{"compound": "HfO2", "space_group": "No. 137", "expt.": "HfO2 (phase not stated): formation enthalpy -271 kcal/mol (298 K)", "method": "GGA-PBE", "E_f [eV/atom]": -3.51}